DFT results

r2SCAN+rVV10 gives Rb2HfTe3 (space group C2/c) a volume of 40.7 A^3/atom.